{"compound": "UIr3B2", "space_group": "P6/mmm", "system": "+0.5% uniaxial strain along [0001]", "method": "DFT-PBEsol", "remark": "without LO-TO splitting", "ω_max(Γ) [1/cm]": 664}
{"compound": "Al₂CoNbW₂", "space_group": "Pmma", "method": "SevenNet-0 (machine-learned potential)", "remark": "doubtful: it relaxed to a cell whose proportions differ from the given one's by over 8%; without LO-TO splitting", "ω_max(Γ) [1/cm]": 366}
{"compound": "Li4UO5", "space_group": "I4/m", "method": "N12", "remark": "without LO-TO splitting", "ω_max(Γ) [1/cm]": 715}
{"compound": "Al₂CoO₆Sr₂", "space_group": "C2/m", "method": "PET-OMat-S (machine-learned potential)", "remark": "without LO-TO splitting", "ω_max(Γ) [1/cm]": 903}
{"compound": "C28H12F4N4O2S2", "space_group": "P-1", "system": "at 3 GPa", "method": "PET-MAD-S 1.6+D3(BJ) (machine-learned potential)", "remark": "without LO-TO splitting", "ω_max(Γ) [1/cm]": 3227}
{"compound": "HgK₂SSe₃Si", "space_group": "Cm", "method": "MACE-MPA-0 (machine-learned potential)", "remark": "without LO-TO splitting", "ω_max(Γ) [1/cm]": 501}
{"compound": "HgS₂Zn", "space_group": "P6₃mc", "method": "DFT-PBEsol", "remark": "without LO-TO splitting", "ω_max(Γ) [1/cm]": 331}
{"compound": "CrNaTe₂", "space_group": "P3̄m1", "method": "PET-OMat-S (machine-learned potential)", "remark": "without LO-TO splitting", "ω_max(Γ) [1/cm]": 224}
{"compound": "Ag₃CrH₆", "space_group": "C2/m", "method": "DFT-PBEsol", "remark": "without LO-TO splitting", "ω_max(Γ) [1/cm]": 1543}
{"compound": "AlHg₂LiSe₄", "space_group": "I4̄", "method": "DFT-PBEsol", "remark": "without LO-TO splitting", "ω_max(Γ) [1/cm]": 365}
{"compound": "Cu₂GaPdSc₄", "space_group": "R3̄m", "method": "PET-OMAD-S (machine-learned potential)", "remark": "without LO-TO splitting", "ω_max(Γ) [1/cm]": 237}
{"compound": "Ga₃La₃Ru₂", "space_group": "C2/m", "method": "PET-OMat-S (machine-learned potential)", "remark": "without LO-TO splitting", "ω_max(Γ) [1/cm]": 246}